DFT-PBE gives monoclinic HfMgSi$_{2}$O$_{7}$ in C2, No. 5 (under uniaxial strain of +3% in the [010] direction) a longest distance from Hf to its first shell of neighbours of 2.138 Å and a mean transverse strain of -0.936 %.

DFT-PBEsol predicts that orthorhombic NbHf$_{2}$TiO$_{8}$ in Pmmm, No. 47 (-2.4% (100) biaxial strain) has a longest distance from Hf to its first shell of neighbours of 2.071 Å and a strain normal to the (100) plane of 1.921 %.

DFT-PBE gives Hf2TiN3 in Immm (-1.6% biaxial strain in the (001) plane) a longest distance from Hf to its first shell of neighbours of 2.257 Å and a strain normal to the (001) plane of 1.201 %.

DFT-PBE predicts that orthorhombic ordered Hf$_{0.25}$Zr$_{0.75}$O$_{2}$ in C222, No. 21 has a longest distance from Hf to its first shell of neighbours of 2.149 Å.

DFT-r2SCAN gives orthorhombic Ta$_{2}$HfGe$_{6}$ in C222, No. 21 (-2% (100) biaxial strain) a longest distance from Hf to its first shell of neighbours of 2.880 Å and a strain normal to the (100) plane of 0.905 %.

DFT-r2SCAN predicts that HfSnTe2Se2 in C2 (-1.5% uniaxial strain along [100]) has a longest distance from Hf to its first shell of neighbours of 2.741 Å.

DFT-PBEsol predicts that HfTiO4 in Pmn21 (+1.5% uniaxial strain along [010]) has a longest distance from Hf to its first shell of neighbours of 2.071 Å and a mean transverse strain of -0.645 %.

DFT-r2SCAN predicts that Hf2Ti3N5 in Immm (+0.8% biaxial strain in the (001) plane) has a longest distance from Hf to its first shell of neighbours of 2.250 Å and a strain normal to the (001) plane of -0.515 %.

DFT-PBE gives HfZr in Cmmm (at 3 GPa) a longest distance from Hf to its first shell of neighbours of 3.174 Å and a change in volume of -2.941 %.

DFT-r2SCAN gives HfZrTa2O8 in Pm (-4.5% uniaxial strain along [100]) a longest distance from Hf to its first shell of neighbours of 2.209 Å and a mean transverse strain of 1.551 %.

DFT (LDA) gives orthorhombic TiAlHf$_{2}$C$_{4}$ in Pmmm, No. 47 (under uniaxial strain of +1% in the [100] direction) a longest distance from Hf to its first shell of neighbours of 2.252 Å and a mean transverse strain of -0.241 %.

DFT-PBEsol predicts that monoclinic hafnia (under 2.5 GPa pressure) has a longest distance from Hf to its first shell of neighbours of 2.213 Å and a change in volume of -1.418 %.

DFT-PBE gives HfIr2NiSi4 in Pm (-1.6% biaxial strain in the (010) plane) a longest distance from Hf to its first shell of neighbours of 3.220 Å and a strain normal to the (010) plane of 1.625 %.

DFT-PBE predicts that monoclinic ordered Hf$_{0.5}$Zr$_{0.5}$O$_{2}$ in P2$_{1}$/m, No. 11 (+2.4% (010) biaxial strain) has a longest distance from Hf to its first shell of neighbours of 2.095 Å and a strain normal to the (010) plane of -1.848 %.

DFT-PBEsol gives orthorhombic HfSc$_{2}$SrO$_{6}$ in Imm2, No. 44 (+1.5% (001) biaxial strain) a longest distance from Hf to its first shell of neighbours of 2.087 Å and a strain normal to the (001) plane of -1.097 %.

DFT (LDA) predicts that HfSiC2 in Cm (-3% biaxial strain in the (001) plane) has a longest distance from Hf to its first shell of neighbours of 2.376 Å and a strain normal to the (001) plane of 1.848 %.

DFT-PBEsol predicts that HfGe2Si3N8 in Cm (+2.4% uniaxial strain along [001]) has a longest distance from Hf to its first shell of neighbours of 2.129 Å and a mean transverse strain of -0.443 %.

PBE+D3(BJ) gives monoclinic Hf$_{5}$S$_{6}$Se$_{2}$Te$_{2}$ in Cm, No. 8 (under uniaxial strain of -1% in the [100] direction) a longest distance from Hf to its first shell of neighbours of 2.895 Å and a mean transverse strain of 0.421 %.

DFT-PBEsol gives orthorhombic TiHfSr$_{2}$O$_{6}$ in Pmm2, No. 25 (+1.5% (100) biaxial strain) a longest distance from Hf to its first shell of neighbours of 2.120 Å and a strain normal to the (100) plane of -0.917 %.

rev-vdW-DF2 gives monoclinic PdHfSe$_{4}$ in P2/m, No. 10 (+1% (100) biaxial strain) a longest distance from Hf to its first shell of neighbours of 2.682 Å and a strain normal to the (100) plane of -1.156 %.

rev-vdW-DF2 predicts that monoclinic PtHfS$_{4}$ in P2/m, No. 10 (-2.4% (100) biaxial strain) has a longest distance from Hf to its first shell of neighbours of 2.525 Å and a strain normal to the (100) plane of 2.111 %.

DFT-PBE predicts that monoclinic TiZr$_{2}$HfSi$_{4}$ in Pm, No. 6 (under uniaxial strain of +2% in the [001] direction) has a longest distance from Hf to its first shell of neighbours of 2.911 Å and a mean transverse strain of -0.424 %.

DFT-PBE predicts that HfTi3O8 in Cmmm (+1.5% biaxial strain in the (010) plane) has a longest distance from Hf to its first shell of neighbours of 2.095 Å and a strain normal to the (010) plane of -0.473 %.

DFT-PBEsol gives monoclinic ordered Hf$_{0.25}$Zr$_{0.75}$N in C2/m, No. 12 (under uniaxial strain of -1.2% in the [100] direction) a longest distance from Hf to its first shell of neighbours of 2.261 Å and a mean transverse strain of 0.324 %.